crystal  case  theory  remark  result
Al(iPr-amd)(CH3)2* on the mixed Al/Co termination of CoAl(110)  iPr-amd: N,N'-diisopropylacetamidinate  r2SCAN+rVV10//rev-vdW-DF2  the same calculation in rev-vdW-DF2 missed its lab check; the slab's lower magnetic state isn't used  adsorption energy (negative if bound) -1.60 eV; formation energy (against Al(s), CH4(g), NH3(g) and H2(g)) 6.05 eV
pyrrole adsorbed on amorphous Si3N4 with 4.3 NH2 and 4.3 NH per nm²  molecularly adsorbed at 0.86 per nm²  HSE06-D3//r2SCAN+rVV10  not checked against measurements; one small patch, and a learned potential made the glass; the surface is metastable, as it has a lower form  adsorption energy (negative if bound) -0.86 eV
RhF4 adsorbed on Rh(111)  -  r2SCAN+rVV10//rev-vdW-DF2  the same calculation in rev-vdW-DF2 missed its lab check; the slab's lower magnetic state isn't used  adsorption energy (negative if bound) -4.57 eV; formation energy (against Rh(s), HF(g) and H2(g)) 0.30 eV
CFCOH adsorbed on Cu(111)  -  rev-vdW-DF2  this method missed its lab check  adsorption energy (negative if bound) -2.68 eV; formation energy (against H2O(g), CH4(g), HF(g) and H2(g)) 4.46 eV
Al(C2H5)Cl2 adsorbed on the Al-terminated θ-CuAl2(001) surface  -  RPBE//rev-vdW-DF2  the same calculation in rev-vdW-DF2 missed its lab check  adsorption energy (negative if bound) -0.84 eV; formation energy (against Al(s), CH4(g), HCl(g) and H2(g)) -1.34 eV
iPrOH adsorbed on bare monoclinic WO3(001)  molecularly adsorbed at 0.92 per nm²  ωB97M-V//r2SCAN+rVV10  distant slab atoms move, so it may depend on the cell's size  adsorption energy (negative if bound) -1.51 eV
XeF2 adsorbed on 4H-SiC(0001), with one H on each top Si atom  coverage 1.02 per nm², intact  HSE06-D3//r2SCAN+rVV10  not checked against measurements; at best metastable, as a reacted form is lower in r2SCAN+rVV10  adsorption energy (negative if bound) -0.26 eV
Ni(EtCp)2 adsorbed on Ni-terminated δ-Ni2Si(100) (axes b < a < c) precovered with 22.9 Ni per nm²  periodic surface cell of 1.57 square nanometres  r2SCAN+rVV10//rev-vdW-DF2  the same calculation in rev-vdW-DF2 missed its lab check on clean surfaces; may include the slab's own magnetism  adsorption energy (negative if bound) -2.29 eV; change in adsorption energy from the clean surface (positive if weaker) -0.28 eV
GaEt3 adsorbed on fluorinated monoclinic HfO2(-111), with 18.3 F per nm²  coverage 0.76 per nm², intact  ωB97M-V//r2SCAN+rVV10  not checked against measurements; the surface is metastable, as it has a lower form  adsorption energy (negative if bound) -0.82 eV
SiH3Cl adsorbed on W(110)  -  r2SCAN+rVV10//rev-vdW-DF2  the same calculation in rev-vdW-DF2 missed its lab check; some starts fell apart, so it may be short-lived  adsorption energy (negative if bound) -3.22 eV; formation energy (against SiH4(g), HCl(g) and H2(g)) -4.01 eV
CO2 adsorbate on a clean TiN(100) substrate  molecularly adsorbed at 0.86 per nm²  r2SCAN+rVV10  this method missed its lab check  adsorption energy (negative if bound) -1.13 eV
MeCHO adsorbed on amorphous Al2O3 with 7.2 OH per nm²  molecularly adsorbed at 0.90 per nm²  RPBE-D3//r2SCAN+rVV10  not checked against measurements; one small patch, and a learned potential made the glass; the surface is metastable, as it has a lower form; at best metastable, as a reacted form is lower in r2SCAN+rVV10  adsorption energy (negative if bound) -0.86 eV